CsK₂Cu₃As₂ in R3̄m, no. 166 by LDA (VWN) => calculated bandgap energy 1.12 eV
WTi₅N₃ in P3m1, no. 156, on the lattice of WMo5N3 by DFT-HSE06 => calculated bandgap energy 0.00 eV
Zr₂W₂C₃ in R3̄m, no. 166 by HISS => calculated bandgap energy 0.00 eV
Ba2HfS2Te2 in I4/mmm by DFT (LDA) (remark: doubtful: the gap is so narrow that the bands may be crossed or inverted) => calculated bandgap energy 0.09 eV
CsAu3Te2 in P-3m1 by DFT-HSE06 (remark: doubtful: two programs disagree under PBEsol) => calculated bandgap energy 3.03 eV
TiCuAl₆ in Fm3̄m, no. 225 by DFT-HSE06 => calculated bandgap energy 0.00 eV
ordered Hf₀.₅Zr₀.₅O₂ in P2/c, no. 13 by HLE16 => calculated bandgap energy 4.22 eV
WPd4 in I4/mmm by LDA (VWN) => calculated bandgap energy 0.00 eV